Compound; Symmetry; Case; Functional; Result; measured
Sc2(CN2)3; R-3c; (11-20) surface; r2SCAN; surface energy per unit area 0.67 J m-2; -
tetragonal lead tetrafluoride; I4/mmm; -; r2SCAN; E_f -2.04 eV atom⁻¹; formation enthalpy = -225.1 kcal/mol (single crystal, 298 K)